First-principles data

1. Sc6VTe2 [P-62m]: r2SCAN (remark: metallic, and in good metals electrons carry most of the heat) K/G 1.62, longitudinal speed of sound 5.02 km/s, v_t 2.92 km/s, v_m 3.24 km/s, θ_Debye 340 K, minimum lattice contribution to the thermal conductivity 0.75 W/mK